First-principles data

When a surface Ni atom (bonded to 5 Si, and to Ga of the adsorbate; 0.1 Å above the adsorbate-free surface's top heavy atom) beside reacted GaMe3 (split into CH3Ga (on Ni and Si) and 2 × CH3 (on Si)) on pristine NiSi(010) in the Pnma setting with b as the smallest lattice parameter (surface coverage 0.89 nm⁻²) is calculated with r2SCAN ΔSCF on r2SCAN+rVV10 geometries (remark: its lab check passed, but had no case like this; the thin slab distorts; the surface is metastable, as it has a lower form; other products may be lower), the Ni 2p3/2 relative binding energy (substrate line set to zero) is -0.66 eV, the initial-state part of BE(Ni 2p3/2) − BE(substrate Ni 2p3/2) is -0.59 eV and the Ni 2p3/2 core-level shift from the substrate line (final-state part only) is -0.07 eV.